Simulation summary

CrBi$_{3}$As [C2/c, No. 15] / r²SCAN+rVV10 / formation energy: -0.1 eV atom⁻¹